First-principles data

r2SCAN predicts that a (111) slab of AuCu3-type Sn$_{3}$Y [Pm-3m, No. 221] (thickness t = 13.4 Å) has a work function of 3.95 eV.
rev-vdW-DF2 gives a (100) slab of NbTaN$_{2}$ [Imm2, No. 44] (thickness t = 8.8 Å) a work function of 4.50 eV.
revPBE predicts that a (10-11) film of Mg3Cd (about 7 Å thick, with Ag for the outermost Cd) has a work function of 3.19 eV.
PBEsol gives a (001) slab of C11b CuHf$_{2}$ (thickness t = 5.5 Å) a work function of 3.90 eV.
rev-vdW-DF2 predicts that the (001) surface of FeB-type TiSi [Pnma] (10.0 Å film) has a work function of 4.13 eV.
PBEsol gives the (001) surface of MoP4 [C2/c] (5.4 Å film) a work function of 5.05 eV.
PBE+rVV10L gives a (111) slab of niobium stannide [Pm-3m, No. 221] (thickness t = 9.6 Å) a work function of 4.63 eV.
PBEsol predicts that a (001) slab of Sn$_{2}$Ti$_{3}$Sb$_{2}$ [C2/m, No. 12] (thickness t = 10.7 Å) has a work function of 4.47 eV.
PBEsol gives the (010) surface of IrPtGeSi [P21/m] (7.2 Å film) a work function of 4.84 eV.
PBEsol gives a (110) slab of FeCo [Pm-3m, No. 221] (thickness t = 11.6 Å) (remark: doubtful: the cells may differ in a second way, such as a distortion that only some of them made, so their differences needn't come from the stated change) a work function of 4.94 eV.
PBE predicts that the (100) surface of VCoAg [Imm2] (7.4 Å film) (remark: doubtful) has a work function of 4.13 eV.
PBEsol predicts that a (100) slab of PtSrGe$_{3}$ [I4mm, No. 107] (thickness t = 9.0 Å) has a work function of 4.04 eV.
PBEsol predicts that the (001) surface of LaMnSi2 [Cmcm] (6.0 Å film) has a work function of 3.64 eV.
PBE+D4 predicts that a (11-20) thin film of AlCaSi (approximately 10 Å thick, indexed in the ordered unit cell, with Ba on the outermost Ca sites) has a work function of 3.13 eV.
PBE gives a (100) slab of manganese phosphide [Pnma, No. 62] (thickness t = 10.4 Å) (remark: doubtful) a work function of 4.81 eV.
r2SCAN predicts that the (001) surface of S [Pm-3m] (20.3 Å film) (remark: doubtful: the cells may differ in a second way, such as a distortion that only some of them made, so their differences needn't come from the stated change) has a work function of 5.67 eV. Experimentally, S (Fddd) has a work function of 5.4 eV.
r2SCAN+SOC gives the (100) surface of WMo [C2/m] (4.4 Å film) a work function of 4.53 eV.
r2SCAN predicts that a 2D form of Nb$_{2}$CS$_{2}$ has a work function of 5.75 eV.
r2SCAN gives a (010) slab of NbHf$_{4}$C$_{3}$N$_{2}$ [Imm2, No. 44] (thickness t = 4.5 Å) a work function of 2.58 eV.
PBEsol+D3 predicts that a Sn dopant on a Sb site (Sn$_\text{Sb}$) in a sheet of BiSbTe$_{3}$ (substitution level 1/4) has a work function of 4.96 eV.
r2SCAN predicts that the (10-10) surface of VMoN2 [P-3m1] (4.8 Å film) has a work function of 4.55 eV.
LDA gives a (001) slab of yttrium monophosphide [Fm-3m, No. 225] (thickness t = 8.4 Å) a work function of 4.05 eV.
revPBE gives a (100) slab of La$_{2}$Sb [I4/mmm, No. 139] (thickness t = 4.7 Å) a work function of 1.60 eV.
PBE predicts that the (10-10) surface of Fe2P-type Pt2Ge [P-62m] (17.8 Å film) has a work function of 5.00 eV.